aluminum (100) surface, bare before adsorption, with 12.6 × 10¹⁴ S atoms/cm² adsorbed, periodic surface cell, 1.27 nm² in area by r²SCAN+rVV10 (remark: a rebuilt layer, which a real surface needn't reach; from a provisional projection) -> pre-modification mean ICOHP of intact back bonds to Al for lifted surface Al coordinated by 4 added S -2.58 eV, modified-surface mean ICOHP for the intact backbonds to Al at a lifted surface Al atom that binds 4 of the introduced S atoms -0.66 eV
amorphous oxide of In and Zn in the atomic ratio 1:2, In atom (bonded to 6 O; 3.70 Å from the defect) at an O vacancy holding two H (charge +2; as one H on metal and a hydroxyl; the missing O was bonded to 1 In and 3 Zn; nearest metals Zn at 1.7 Å, In at 1.9 Å, Zn at 2.2 Å, Zn at 2.7 Å and In at 3.3 Å) by LAK on r²SCAN geometries (remark: such values missed their lab check, which had only other elements; a learned potential made the glass; the sign means little, as η is near 1) -> ¹¹⁵In C_Q -101 MHz
heteroepitaxial Si₀.₅Ge₀.₅ on Si(001) constrained to the substrate's in-plane lattice constant, Ge atom (bonded to 4 Si at 2.40 to 2.60 Å; 2.2 Å from the defect's centre; 0.9 Å into the Si0.5Ge0.5 from the interface) at a Si vacancy (charge -2; 2.1 Å into the Si0.5Ge0.5 from the interface) in a stack by r²SCAN ΔSCF on HSE06 geometries (remark: atoms' shifts narrowly missed their lab check; one small model of the interface) -> Ge 2p chemical shift relative to the same atom in the absence of the defect -0.83 eV
alpha-Al₂O₃ (space group R3̄c, #167), La–Cu defect pair (La(Al)–Cuᵢ), charge 0, spin 1/2, about C1 symmetry, nucleus: O with 3 Al at 1.77 to 1.87 Å and 1 La at 2.18 Å, 2.38 Å from the atom with the most spin by HSE06 (remark: this charge is never the stable one) -> isotropic hyperfine interaction with the oxygen-17 nucleus -97.1 MHz, electron–nuclear dipolar coupling constant T for ¹⁷O (A∥ = A_iso + 2T) -10.6 MHz, oxygen-17 quadrupole coupling constant (QCC) 3.37 MHz, EFG asymmetry (Vxx − Vyy)/Vzz 0.75, net spin within the atom's Voronoi cell 0.082 electrons, integrated s spin density inside the atomic PAW sphere 0.010 electrons
the reaction Al(C2H5)2Br* → Al(C2H5)2* + Br* on Al-terminated D023-ZrAl3(110) by harmonic transition-state theory on optB88-vdW//rev-vdW-DF2 (remark: the same calculation in rev-vdW-DF2 missed its lab check on barriers; a reactant or product has no intact minimum) -> log10 of the forward rate constant in s⁻¹ at 200 °C 11.4, log10 of the forward rate constant in s⁻¹ at 300 °C 11.5, log10 of the forward rate constant in s⁻¹ at 400 °C 11.6, common logarithm of the reaction probability per molecule striking the surface from the gas at 300 °C 0.0
amorphous oxide of In and Ga in the atomic ratio 1:5, Ga atom (bonded to 5 O; 3.87 Å from the defect) at an O vacancy (charge 0; the missing O was bonded to 3 Ga; nearest metals Ga at 1.7 Å, Ga at 2.2 Å, Ga at 2.2 Å, Ga at 3.4 Å and Ga at 3.5 Å) by HSE06 on r²SCAN geometries (remark: such values missed their lab check; a learned potential made the glass; includes a lasting rearrangement of the glass) -> ⁷¹Ga NMR quadrupolar coupling parameter C_Q 21.0 MHz
second intermediate in the aqueous cleavage of the Si-H bond of SiH2(NH2)-H (a cluster model of hydrogen-rich nitride or polysilazane) by F⁻, 3 further explicit waters, etchant at 1 mol/L, associative path; at this point: adduct by ωB97M-V/SMD//B3LYP-D4 -> WBI of the Si–H bond to the leaving group 0.89, net atomic charge of the silicon centre from intrinsic atomic orbitals 1.05 e, q_IAO(leaving H) -0.22 e, new-bond Si–F Wiberg index 0.44
reconstructed clean m-HfO₂(001) surface, subsequently with O exchanged for 2 F (8.5 per nm²), recoil ejection of HfF from the surface, kick away from the surface along its normal, on HfF as a whole, 1 Hf-O and 5 Hf-F anchoring bonds, Hf 1.57 Å below the topmost atom, 1.06 nm² cell, 0 K by r2SCAN -> length of the Hf-O bond anchoring it to the surface prior to recoil 2.23 Å, ⟨d(Hf-F)⟩ to the surface before the kick 2.11 Å, Hf-F bond length within the group before the kick 1.87 Å, total QTAIM charge of the group prior to recoil 2.15 e, Bader charge on the kicked Hf atom before the kick 2.79 e, mean Bader charge on the bonded F neighbors before the kick -0.74 e
amorphous form of GaF₃, reaction Ga(PMe3)* + 3 F* → Ga vacancy + GaF3(PMe3)(g) at a top Ga atom (originally bonded to 5 F), periodic surface cell, 1.39 nm² in area by RPBE//r²SCAN+rVV10 (remark: not checked against measurements; a state may be metastable; one site of one small amorphous model) -> E_des of the etch product 1.35 eV
Ge, In–S defect pair (In(Ge)–S(Ge)), at the measured lattice, charge 0, spin 1/2, about C3v symmetry, nucleus: Ge with 4 Ge at 2.45 Å, 6.1 Å from the atom with the most spin, mean of 6 alike by r²SCAN on HSE06 geometries (remark: the cell is far too small for this state; sensitive to the k-mesh) -> net spin within the atom's Voronoi cell 0.013 electrons
AlI₃(ads) → AlI₂(ads) + I(ads) on Al₃Ta(110) (Al termination, Br precoverage 7.2 nm⁻²), slab area 1.4 × 10⁻¹⁴ cm² per cell by harmonic transition-state theory on optB88-vdW//rev-vdW-DF2 (remark: the same calculation in rev-vdW-DF2 missed its lab check on clean surfaces' barriers; the surface itself rearranges; the layer rearranges into a lower form than its reference; an adsorbed state may be short-lived; the layer has a lower arrangement that the search missed; counts from the reactant's rearranged layer; may include a further rebuilding of the surface; may be too fast, as any rise to the separated fragments isn't counted) -> log10 of the forward rate constant in s⁻¹ at 200 °C 3.6, log10 of the forward rate constant in s⁻¹ at 300 °C 5.2, log10 of the forward rate constant in s⁻¹ at 400 °C 6.2
the reaction Si2H6* → SiH3SiH2* + H* on Ni-terminated δ-Ni2Si(100) (axes b < a < c) precovered with 2.9 PF3 per nm², 1.05 nm² cell by rev-vdW-DF2 (remark: not checked against measurements; the layer rearranges into a higher form than its reference, and a lower one may exist; it may split as it lands) -> reaction energy at infinite separation of the adsorbed species -0.17 eV
intermediate of the gas-phase ligand exchange Ir(acac)(cod) + Al(CH3)3 → Ir(CH3)(cod) + Al(acac)(CH3)2, singlet, with both the old and the new bonds; acac: acetylacetonate, cod: 1,5-cyclooctadiene by PW6B95-D3(BJ)//ωB97X-D3(BJ) (remark: not checked against measurements) -> enthalpy at 298 K with respect to the infinitely separated reactants -98.1 kJ/mol
gas-phase protolysis MoO2(acac)2 + HI → MoO2(acac)I + Hacac, Hacac: acetylacetone (enol), acac: acetylacetonate by ωB97X-D3(BJ) -> Mo–O bond distance (reacting bond, first reactant) 2.00 Å, first-reactant Mayer bond order for the Mo–O bond that undergoes reaction 0.95, first reactant's Hirshfeld charge on molybdenum 0.93 e, H–I interatomic distance for the bond undergoing reaction in the second reactant 1.61 Å, MBO(H–I) for the reacting bond in the second reactant 0.99
(0001) face of beta-Si₃N₄ bearing 6.0 NH₂ and 6.0 NH species per square nanometre, Ta atom (in C8H21N3Ta; bonded to 3 N, and to N of the surface) of the adsorbed product of the step N-Ta(NtBu)(NEt2)2* + NH3 → N-Ta(NtBu)(NH2)(NEt2)* + HNEt2 (earlier: Ta(NtBu)(NEt2)3 binds at N-H and loses NEt2 as HNEt2), θ = 0.67 nm⁻² by HSE06 ΔSCF on r²SCAN+rVV10 geometries (remark: its lab check passed, but had no case like this; its calibration, in a metal, may not carry over; the product may have lower forms; less sure for a transition metal in a compound) -> EB(Ta 4f7/2) (adsorbate-free surface E_vac = 0, calibrated to one experimental line) 28.31 eV
Si(110), with one H on each top Si atom, etch step (*Si)(*SiH)2SiH + Cl2(g) → (*SiH)2SiHCl + *SiCl (Cl2 breaking the Si-Si back bond), 1.25 nm² cell by rev-vdW-DF2//r²SCAN+rVV10 (remark: not checked against measurements) -> ΔE_rxn from isolated reactants to product -2.36 eV
bare β-Mo2N(001), ordered monolayer of the thiol C8H18S (R-SH → RS* + ½ H2, R = octyl), 5.54 molecules per nm², 1 per cell by rev-vdW-DF2 (remark: not checked against measurements; r2SCAN+rVV10's magnetism here may be an artefact; the uncoated surface has a lower, rebuilt form) -> SAM formation energy per molecule vs the unfunctionalized surface and gas-phase precursor (negative if exothermic) -2.57 eV, energy change per unit area on reaction of the gas with the uncoated surface (negative if energy is released) -14.2 eV/nm²
gas-phase silylation Ni(dmap)2 + Si2H6 → Ni(SiH3)(dmap) + SiH3OCH(CH2N(CH3)2)(CH3), dmap: 1-dimethylamino-2-propoxide by transition-state theory with Eckart tunneling on PW6B95-D3(BJ)//ωB97X-D3(BJ) (remark: not checked against measurements; part of the path wasn't followed, so the barrier may be higher; needs a change of spin, so may be far slower; another path, which needs no crossing of spins, may set the rate) -> triplet-channel log₁₀[k∞(100 °C)/(cm³ molecule⁻¹ s⁻¹)] -16.9, triplet-channel log₁₀[k∞(200 °C)/(cm³ molecule⁻¹ s⁻¹)] -16.5, triplet-channel log₁₀[k∞(300 °C)/(cm³ molecule⁻¹ s⁻¹)] -16.2, triplet-channel log₁₀[k∞(400 °C)/(cm³ molecule⁻¹ s⁻¹)] -15.9
single bromine atom on a suspended single-layer 1H-MoS₂ membrane with one sulfur atom missing from its upper side, where it lands from above by r²SCAN+rVV10 -> elevation above the sheet's mid-plane 1.96 Å, atoms-in-molecules (Bader) charge of the bromine atom -0.41 e, PAW-sphere magnetic moment of Br 0.07 Bohr magnetons, distance from the guest Br to the nearest Mo atom in the sheet 2.63 Å, largest atomic shift in the 2D host lattice 0.22 Å, net spin magnetic moment μs 1 Bohr magnetons
(101)-oriented alpha-cristobalite SiO₂ with 4.9 Q3 Si-OH surface sites per nm², band of the Si-O stretch of OH bonded to Hf and Si (one mode per cell) at the reacting site before the step O-HfI3* + H2O → O-HfI2(OH)* + HI (earlier: HfI4 binds at O-H and loses I as HI), computational cell 1.6 nm² in area by rev-vdW-DF2 (remark: such values missed their lab check in r2SCAN+rVV10; less sure, as it couples to atoms that were held) -> harmonic frequency 788 cm^-1
anatase TiO₂ (I41/amd) doped with F on 0.781% of the O sites (4.6×10²⁰ cm⁻³), neutral dopants arranged periodically, fixed undoped r2SCAN cell, without spin-orbit interaction by LAK on r²SCAN geometries (remark: not checked against measurements) -> band velocity renormalization v/v_undoped at the Fermi surface (corrected for Brillouin-zone folding) 0.98, unfolded spectral weight at the Fermi wave vector kF 99 %, F contribution to the band at the Fermi level 0.0 %, Fermi-surface band character from the original atom on the dopant site, before substitution 0.0 %
α-PbO₂-type TiO₂ with 4 Zn and 8 Ta both substituting for Ti per 12 formula units, most favorable arrangement found, no external stress by LDA (remark: the same calculation in r2SCAN+rVV10 missed its lab check; these methods wrongly put other TiO2 phases below rutile; the α-PbO2-type cell's phonons weren't tested) -> ΔE_tot w.r.t. the rutile-type phase 19.1 meV per formula unit
amorphous oxide of In and Ga in the atomic ratio 1:2, O atom (bonded to 1 In and 2 Ga; 2.88 Å from the defect) at an O vacancy holding one H (charge -1; as H on metal; the missing O was bonded to 3 Ga; nearest metals Ga at 1.9 Å, Ga at 2.1 Å, Ga at 2.4 Å, Ga at 2.7 Å and Ga at 3.4 Å) by HSE06 on r²SCAN geometries (remark: such values missed their lab check; a learned potential made the glass; it may ionize in a larger cell; metals trap two of the electrons, and in HSE06 such forms are almost never as stable as charge +1) -> ¹⁷O quadrupole coupling constant (C_Q) 3.94 MHz
second transition state for breaking the Sc-O bond between Sc(OH)₂(H₂O) and OSi(OH)₃ with HCl in water, in a cluster model of scandium silicate, 3 further explicit waters, etchant at 1 mol/L, its parts already together, a path on which the metal first binds the new group; at this point: 2 H transfers by B3LYP-D4/C-PCM -> length of the Sc–O bond to the leaving group 2.240 Å, abs(ν_imag) 754 cm^-1